Calculated properties

tetradymite-type Sb2Te2Se by the study of doping limits (r²SCAN+rVV10, against HSE06's band edges) -> n-type doping limit below the CBM 0.026 eV, lowest Fermi level attainable by p-type doping, referenced to the VBM -0.55 eV